With DFT (PBEsol), we obtain for a neutral Rb vacancy (V_Rb) in RbAlSiO₄ in P6₃ (42-atom simulation cell, with respect to the elemental phases) (remark: doubtful: it includes the strain energy of another functional's geometry) an E_form of 4.86 eV.
With DFT (PBEsol), we obtain for N incorporated on the O sublattice (N_O) (6-fold site) in scandium oxide (Sc₂O₃) in P3̄m1 (5.56% N-doped) a total spin magnetic moment of the cell of 1 μ_B and a largest atomic spin magnetic moment of 0.607 μ_B.
With PBE+D3, we obtain for C incorporated on the N sublattice (C_N) (next to 1 Ga and 3 In) in InGa₃Al₂N₆ in P3m1 (16.7% C-doped) (remark: doubtful) a total spin magnetic moment of the cell of 0.211 μ_B and a largest atomic spin magnetic moment of 0.067 μ_B.
Calculations on a neutral Cd-on-Zn antisite (site 2 of 4) in CdZn4Se5 in Cm (30-atom cell, from the pure elements) with DFT (PBEsol) yield an E_form of 0.28 eV.
With DFT (PBEsol), we obtain for a (112̄0) surface slab of ordered In₀.₅Ga₀.₅N (thickness: approx. 8 Å, indexing: ordered cell) a calculated energy gap of 0.87 eV.
With DFT (PBE), we obtain for a two-dimensional structure of InTeI an ionization potential (IP) of 6.16 eV.
With DFT (PBEsol), we obtain for ordered Sc₀.₈In₀.₂N(110) in I4/mmm (4.5 Å thick) an ionization potential (IP) of 3.75 eV.
Calculations on Cu2InGaO4 in P-3m1 with MACE-MPA-0 (machine-learned potential) yield an elastic constant C44 of 27.29 GPa.
With rVV10, we obtain for ordered Sn₀.₅Ge₀.₂₅Si₀.₂₅O₂ in P2/m (remark: doubtful: it includes the strain energy of another functional's geometry) a formation enthalpy of -1.95 eV atom⁻¹.
With DFT (PBE), we obtain for Li₂CuW₂O₈ in P1̄ a magnetic moment of 0.08 μB/atom.
Calculations on NaTl-type LiCd(111) (15.3 Å thick) with DFT (PBEsol) yield an E_surf of 1.22 J m-2.
With PBE0@PBE, we obtain for a two-dimensional structure of ordered Sn₀.₅Ge₀.₅Se₀.₇₅Te₀.₂₅ in Pm (1 layer thick) (remark: doubtful) an ionization potential (IP) of 4.58 eV.
With PET-MAD-S 1.6 (machine-learned potential), we obtain for platinum dibismuthide (PtBi₂) in I4/mmm a formation enthalpy of -0.06 eV atom⁻¹.
With DFT-LDA, we obtain for a neutral native As interstitial (Asᵢ) in In₂GaP₂As in Imm2 (calculated in a cell of 30 atoms) (remark: doubtful) a total spin magnetic moment of the cell of 0.243 μ_B and a largest atomic spin magnetic moment of 0.036 μ_B.
With DFT (PBEsol), we obtain for ordered Ta₀.₅Nb₀.₅VP₂ in Cm an average distance from Nb to its 6 nearest neighbors of 2.488 Å and an average distance from V to its 6 nearest neighbors of 2.420 Å.
Calculations on a two-dimensional structure of bismuth triiodide (BiI₃) with DFT (r2SCAN) yield an EA of 3.89 eV.